Simulation summary

r²SCAN predicts that Nb_{Co} in delafossite PdCoO₂ (R3̄m) (doped with 25% niobium) (remark: doubtful: the average over energy may be far from the value at the Fermi level itself, and can even change the other way) has a density of states within about 0.4 eV of the Fermi energy of 0.330 states/eV per atom. HSE06 predicts that V_{Al}⁰ (5-fold site) in tetragonal CaAgAl₆ (P4/mmm) (supercell of 32 atoms) has a density of states within about 0.4 eV of the Fermi energy of 0.237 states/eV per atom. vdW-DF-C09 predicts that monoclinic TiZrSeO₅ (Pm) has a density of states within about 0.4 eV of the Fermi energy of 0.264 states/eV per atom and a highest spin magnetic moment among all atomic sites of 0.000 μ_B. optB88-vdW gives monoclinic TiPt₇ (C2/m) a density of states within about 0.4 eV of the Fermi energy of 0.843 states/eV per atom. optB88-vdW predicts that Cs_{Ba} in cubic BaSr₃Pd (Pm3̄m) (substitution level 1/8) has a density of states within about 0.4 eV of the Fermi energy of 0.830 states/eV per atom. PBEsol gives Sc_{Ta} in hexagonal Ti₆TaSiC₄ (P6̄m2) (substitution level 1/4) a density of states within about 0.4 eV of the Fermi energy of 0.438 states/eV per atom. PBEsol gives tetragonal AgIn₂Ga₉ (P4/mmm) a density of states within about 0.4 eV of the Fermi energy of 0.377 states/eV per atom. LDA predicts that Zn_{Co} in tetragonal BaCo₂Ge₂ (I4/mmm) (doped with 25% zinc) has a density of states within about 0.4 eV of the Fermi energy of 0.713 states/eV per atom, a total spin magnetic moment of the cell of 0.001 μ_B, a highest spin magnetic moment among all atomic sites of 0.000 μ_B and a spin polarisation of the electronic states near the Fermi level of -3.09 %.